Task: estimate the r²SCAN ΔSCF on r²SCAN+rVV10 geometries result for an F atom (in a molecule with no bond to the surface; bonded to Cl; one of 2 alike) of intact adsorbed ClF3 on am-Al₂O₃ with a surface F concentration of 7.2 at./nm² (areal coverage of 0.90 per square nanometer) (remark: not checked against measurements; one small patch, and a learned potential made the glass; the surface is metastable, as it has a lower form; partly dissociated, with a bond stretched by over 18%; a bond of the surface opens).
Answer: initial-state part of the F 1s shift (relative to F bonded to Cl in gaseous ClF3, 1.71 Å from its heavy neighbour) 2.85 eV